[DFT-HSE06] Cs4IrS4 (C2/m), -1.5% uniaxial strain along [100] (remark: not the ground state): theoretical E_g = 0.93 eV
[DD-r2SCANH] BeZn4S3Se2 (I-4m2): theoretical E_g = 3.78 eV
[r2SCAN+rVV10+SOC] monoclinic Sc2BiSbTe6 (Cm, no. 8) (remark: doubtful: the gap is so narrow that the bands may be crossed or inverted): theoretical E_g = 0.05 eV
[HSE06+D3(BJ)] monoclinic C8H8N2O2 (C2/c, no. 15), external pressure of 1.5 GPa: theoretical E_g = 3.47 eV
[optPBE-vdW] rhombohedral Lu6TaO12 (R-3, no. 148), biaxially strained by -1% in the (0001) plane: theoretical E_g = 0.00 eV
[DFT-HSE06] orthorhombic BeZn2SeTe2 (Imm2, no. 44): theoretical E_g = 2.46 eV
[MS1] 2H-niobium disulphide, uniaxial strain ε = +0.75% along [1-100]: theoretical E_g = 0.00 eV; vs measured: unstrained NbS2 (2H, P63/mmc): band gap = 0 eV (a metal, no gap)
[DFT-HSE06] monoclinic YbPt5 (Cm, no. 8), biaxially strained by +2% in the (001) plane: theoretical E_g = 0.00 eV